Computed values

ordered Ga<sub>0.25</sub>Al<sub>0.75</sub>P (P-43m, #215), Sb at the Ga position (SbGa), ordered phase of the alloy / DFT (r2SCAN) / minimum Sb–P interatomic distance in charge state 0 2.65 Å / Sb dopant offset from the lattice site at q = 0 0.04 Å